Simulation summary

| Formula | Symmetry | System | Method | Remark | Result |
|---|---|---|---|---|---|
| atomic H adsorbate on a bare amorphous Al2O3 slab | - | coverage 0.90 per nm² | RPBE-D3//r²SCAN+rVV10 | not checked against measurements; a self-trapped state could be lower; the gap nearly closes, so it's sensitive to the cell and method; one small patch, and a learned potential made the glass | adsorption energy (negative if bound) -0.87 eV; adsorption energy (against half a free H2 molecule) 1.42 eV |
| low-density a-InGaZnO4 model with ρ = 5.53 g·cm⁻³ | - | O atom (bonded to 1 In and 2 Ga at 1.83 to 2.23 Å), defect-free, quenched sample 8 | DFT (r2SCAN) | such values missed their lab check; a learned potential made the glass | quadrupole coupling C_Q of ¹⁷O 5.66 MHz; field-gradient asymmetry η 0.43 |
| reaction Cu(hfac)2* → Cu(CF3C(O)CC(CF3)O)(hfac)* + H* on Al-terminated θ-CuAl2(001) precovered with 0.5 hfac per nm² | - | 1.83 nm² cell, hfac: hexafluoroacetylacetonate | harmonic transition-state theory on RPBE//rev-vdW-DF2 | the surface itself rearranges; may be too fast, as any rise to the separated fragments isn't counted | log10 of the reaction probability per collision from the gas (300 °C, if the layer doesn't block it) -3.9 |
| Mn at the Σ7 twist grain boundary on the (111) plane of fcc Cu | - | one solute atom per 1.16 nm² | RPBE | only its sign in r2SCAN was checked against measurements | Rice-Wang change in the work of separation per solute atom (negative if embrittling) (solute at its most stable site on either fracture surface) 0.09 eV |
| post-reaction complex of the ligand exchange BCl3 + AlI3 → BCl2I + AlClI2 in the gas phase | - | singlet | ωB97M-V//ωB97X-D3(BJ) | not checked against measurements | enthalpy at 298 K relative to the separated reactants -15.1 kJ/mol |
| free pair of neutral silicon and gallium atoms | - | lowest electronic state found, head-on collision, by centre-of-mass energy | scalar-relativistic CCSD(T) | not checked against measurements | distance of closest approach (at 1 eV) 1.767 Å; distance of closest approach (at 3 eV) 1.653 Å; distance of closest approach (at 10 eV) 1.442 Å; distance of closest approach (at 30 eV) 1.187 Å; distance of closest approach (at 100 eV) 0.903 Å; distance of closest approach (at 1000 eV) 0.4728 Å |
| free pair of neutral nickel and cadmium atoms | - | lowest electronic state found, classical scattering by the repulsive part of the potential, by centre-of-mass energy | scalar-relativistic r²SCAN | not checked against measurements | momentum-transfer cross section (at 100 eV) 4.28 Å²; momentum-transfer cross section (at 300 eV) 2.68 Å²; momentum-transfer cross section (at 1000 eV) 1.45 Å²; momentum-transfer cross section (at 3000 eV) 0.784 Å² |
| bare monoclinic ZrO2(-111) | - | surface O atom (bonded to 2 Zr, and to Hf of the adsorbate; 0.1 Å above the adsorbate-free surface's top heavy atom) beside intact adsorbed Hf(NEtMe)4, coverage 0.75 per nm² | r²SCAN+rVV10 | - | shortest bond length O-Zr 2.08 Å; longest bond length O-Zr 2.18 Å; bond length O-Hf (to the adsorbate) 2.15 Å |
| gaseous GeH2(NH3)⁻ | - | doublet, in loosely held pieces, anion of: amminedihydridogermanium | ωB97X-D3(BJ) | - | shortest Ge-H distance 1.617 Å; Ge-N distance 3.818 Å |
| AlN(0001), with NH2 on three in four of the top Al atoms and NH3 on the rest | - | reaction MoCl5 → MoCl4(NH)* + Cl* (in which its Mo-Cl bond parts, with what it took from the surface in brackets), 1.00 nm² cell | optB88-vdW//r²SCAN+rVV10 | not checked against measurements; other bonds change too; the polar slab has an unscreened field | reaction energy (from the separated reactants to the adsorbed products, with the surface annealed) -2.71 eV |
| bcc Mo(110) / Si-terminated fluorite NiSi2(111) junction | - | listed from the bottom up, matched at 15:8 surface cells, strained by up to 1.7%, each crystal's close-packed rows turned from the last one's by 5° | DFT (PBEsol) | the same calculation in r2SCAN missed its lab check; an idealized interface | work of adhesion (between the lower Mo and the upper NiSi2) 3.44 J/m² |
| gas-phase dissociation i-C3F7I → CF3CFI + CF3 | - | parent molecule: heptafluoro-2-iodopropane | r²SCAN-D4//ωB97X-D3(BJ) | not checked against measurements | bond dissociation energy at 0 K 3.37 eV |
| Ge | Fd-3m | O on an interstitial site at the Shockley partial with a 30° angle between Burgers vector and dislocation line, Burgers vector 1/6⟨112⟩, line along ⟨110⟩, glide plane (111), core structure: glide set, with its core atoms paired along the line, one defect per 16.1 Å of line | dielectric-dependent r²SCAN hybrid on r²SCAN geometries | the same calculation in r2SCAN missed its lab check in Si; an electronic state is unsure | binding energy to the dislocation (positive if they attract, charge 0) 0.83 eV |
| hydroxylated (101) surface of α-cristobalite SiO2, 4.9 OH nm⁻², all single silanols | - | reaction O-H* + SiMe3(OMe) → O-SiMe3* + MeOH (first ligand exchange), 1.63 nm² cell | r²SCAN+rVV10 | - | H-O distance at the transition state (a bond that the reaction forms) 1.00 Å; Si-O distance at the transition state (a bond that the reaction forms) 2.15 Å; O-H distance at the transition state (a bond that the reaction breaks) 1.68 Å; Si-O distance at the transition state (a bond that the reaction breaks) 1.83 Å; lower bound on the transition state's imaginary frequency 163 cm-1 |
| free pair of neutral hafnium and bismuth atoms | - | lowest electronic state found, classical scattering by the repulsive part of the potential, by centre-of-mass energy | scalar-relativistic ωB97M-V | not checked against measurements | momentum-transfer cross section (at 100 eV) 6.08 Å²; momentum-transfer cross section (at 300 eV) 3.93 Å²; momentum-transfer cross section (at 1000 eV) 2.29 Å²; momentum-transfer cross section (at 3000 eV) 1.33 Å² |
| ionizing collision of an electron with a free InHFCl molecule producing InFCl + H⁺ + 2e | - | - | B2GP-PLYP-D3(BJ)//ωB97X-D3(BJ) | not checked against measurements | thermochemical threshold energy at 0 K 16.35 eV |
| amorphous In-Ga-Zn oxide (In:Ga:Zn = 2:3:1) | - | In atom (bonded to 4 O; 2.96 Å from the defect) at an O vacancy (charge 0; the missing O was bonded to 2 In and 1 Ga; nearest metals In at 2.2 Å, In at 2.3 Å, Ga at 2.9 Å, In at 3.0 Å and Zn at 3.4 Å) | LAK on r²SCAN geometries | such values missed their lab check, which had only other elements; a learned potential made the glass; it may ionize in a larger cell | quadrupole coupling C_Q of ¹¹⁵In -193 MHz |
| HfO2 on Ge(001) | - | Hf atom (bonded to 7 O at 2.05 to 2.44 Å; 2.5 Å into the amorphous HfO2 from the interface) in a stack | HSE06 ΔSCF | atoms' shifts narrowly missed their lab check; one small model of the interface; the frozen core made Hf's shifts 21% too large in test molecules | core-level Hf 4f binding-energy shift (relative to the mean line inside the amorphous HfO2) 0.38 eV |
| bare W(110) | - | surface W atom (bonded to H and 10 W, and to C and Al of the adsorbate; 0.1 Å above the adsorbate-free surface's top heavy atom) beside reacted AlEt3 (split into C2H5Al (on W) and 2 × C2H5 (on W)), coverage 0.88 per nm² | r²SCAN+rVV10 | other products may be lower | bond length W-H 2.05 Å; shortest bond length W-W 2.69 Å; longest bond length W-W 3.22 Å; bond length W-C (to the adsorbate) 2.32 Å; bond length W-Al (to the adsorbate) 2.96 Å |
| amorphous oxide with a metal composition of In:Ga:Zn = 1:1:4 | - | O atom (bonded to 2 In and 2 Zn; 3.34 Å from the defect) at an O vacancy (charge 0; the missing O was bonded to 2 In and 2 Zn; nearest metals In at 1.8 Å, In at 2.2 Å, Zn at 2.4 Å, Zn at 3.0 Å and Zn at 3.4 Å) | HSE06 on r²SCAN geometries | such values missed their lab check; a learned potential made the glass; it may ionize in a larger cell | quadrupole coupling C_Q of ¹⁷O -2.09 MHz |
| amorphous oxide with a metal composition of In:Ga:Zn = 1:2:1 | - | O atom (bonded to 2 In and 1 Ga; 3.19 Å from the defect) at interstitial H (charge +1; as a hydroxyl; nearest metals Ga at 2.5 Å, In at 2.7 Å, Zn at 2.7 Å, In at 2.9 Å and Ga at 2.9 Å) | HSE06 on r²SCAN geometries | such values missed their lab check; a learned potential made the glass | quadrupole coupling C_Q of ¹⁷O -4.30 MHz |
| Si(001)-(2×1):H | - | reaction Si2H6(g) + H* → SiH3* + SiH4(g) (exchange with a surface group; the two bonds swap partners) at a surface Ge atom next to Ge, 2.36 nm² cell | HSE06-D3(BJ)//r²SCAN+rVV10 | not checked against measurements | activation barrier (from the adsorbed state) 2.24 eV; transition-state energy (relative to the separated reactants) 1.72 eV; reverse barrier (from the adsorbed products) 2.53 eV; overall barrier (largest rise from any state to a later one, desorption included) 2.24 eV |
| polar orthorhombic (Pca21) ZrO2 with Y on 12.5% of the cation sites and Ta on 12.5% of the cation sites | - | stress-free, one quasi-random Zr24Y4Ta4O64 cell, uniform polarization reversal with the polar and spacer layers swapping roles | r²SCAN+rVV10 | not checked against measurements; another path to the same state is lower | switching barrier 78.9 meV per formula unit |
| amorphous HfO2 with 6.7 OH per nm² | - | reaction O-[C4H12NSi]* + HfCpCl3 → O-Hf(C5H5)Cl2* + [C4H12NSi]Cl (HfCpCl3 = trichloro(cyclopentadienyl)hafnium) at a full inhibitor layer of bis(dimethylamino)dimethylsilane (bound by SiMe2(NMe2)2 + H* → SiC4H12N* + C2H7N; 1.7 per nm²), 1.19 nm² cell, gas at 10 Pa | transition-state theory on ωB97M-V//r²SCAN+rVV10 | not checked against measurements; an unconfirmed saddle; one patch of a glass that a learned potential made; with estimated vibrations | log10 of the net rate per site in s⁻¹, ignoring competing reactions (150 °C) -17.5; log10 of the net rate per site in s⁻¹, ignoring competing reactions (250 °C) -14.6; log10 of the net rate per site in s⁻¹, ignoring competing reactions (350 °C) -12.5 |